Crystal; Symmetry; System; Theory; Remark; Result
diamond cubic Si; -; complex formed by oxygen at an interstitial site and substitutional platinum, charge +1, spin 1/2, about Cs symmetry, nucleus: Si with 4 Si at 2.35 to 2.37 Å, 4.01 Å from the atom with the most spin, mean of 2 alike; PBEsol on HSE06 geometries; probably depends on the cell's size; spin density integrated over the atom's Voronoi cell 0.027 electrons
beta-Si₃N₄; P6₃/m; carbon incorporated on the silicon sublattice, charge -3, spin 1/2, about C1 symmetry, nucleus: Si with 4 N at 1.71 to 1.74 Å, 2.53 Å from the atom with the most spin; PBEsol on HSE06 geometries; this charge is never the stable one; spin density integrated over the atom's Voronoi cell 0.024 electrons
low quartz (SiO₂); -; complex formed by nitrogen incorporated on the oxygen sublattice and aluminum incorporated on the silicon sublattice, charge +1, spin 1/2, about C1 symmetry, nucleus: Si with 3 O at 1.59 to 1.63 Å and 1 N at 1.82 Å, 1.82 Å from the atom with the most spin; r2SCAN on HSE06 geometries; -; spin density integrated over the atom's Voronoi cell 0.005 electrons
alpha-Al₂O₃; -; complex formed by nitrogen incorporated on the oxygen sublattice and carbon incorporated on the oxygen sublattice, charge +2, spin 1/2, about C1 symmetry, nucleus: C with 1 N at 1.41 Å, 1 O at 1.49 Å and 3 Al at 2.14 to 2.26 Å, part of the defect and with the most spin; r2SCAN on HSE06 geometries; -; spin density integrated over the atom's Voronoi cell 0.546 electrons
HfO₂; Pca2₁; oxygen–hafnium divacancy, charge -1, spin 1/2, on the O site with 3 Hf at a mean 2.10 Å, about C1 symmetry, nucleus: Hf with 7 O at 2.08 to 2.23 Å, 2.08 Å from the atom with the most spin; HSE06; "this charge is never the stable one; the electron may be partly the host's own"; "spin density integrated over the atom's Voronoi cell -0.006 electrons; N_d↑ − N_d↓ in the atom's PAW sphere -0.007 electrons"
4H-SiC; -; complex formed by nitrogen at an interstitial site and fluorine incorporated on the carbon sublattice, 4H polytype, charge +1, spin 1/2, on the hexagonal site of C, about Cs symmetry, nucleus: Si with 1 N at 1.78 Å and 3 C at 1.86 to 1.87 Å, 1.78 Å from the atom with the most spin; r2SCAN on HSE06 geometries; a lower, rearranged state exists; spin density integrated over the atom's Voronoi cell -0.002 electrons
ZnGaInO₄; P2/m; osmium incorporated on the gallium sublattice, Ga and Zn ordered in rows, charge +2, spin 1/2, about Cs symmetry, nucleus: In with 6 O at 2.13 to 2.26 Å, 3.68 Å from the atom with the most spin, mean of 2 alike; DD-PBE0 on HSE06 geometries; -; spin density integrated over the atom's Voronoi cell 0.003 electrons
HfZrO4; Pc; vacancy of O next to interstitial H, polar orthorhombic phase, Hf and Zr in alternate (001) planes, charge -2, spin 1/2, on the O site with 1 Hf and 2 Zr at a mean 2.11 Å, about C1 symmetry, nucleus: Zr with 1 H at 1.99 Å and 6 O at 2.12 to 2.48 Å, with the most spin; HSE06; -; "spin density integrated over the atom's Voronoi cell 0.367 electrons; s contribution to the site's PAW-sphere spin magnetisation 0.038 electrons; local p-channel spin population (PAW-sphere projection) 0.004 electrons; N_d↑ − N_d↓ in the atom's PAW sphere 0.240 electrons; N_f↑ − N_f↓ in the atom's PAW sphere 0.001 electrons"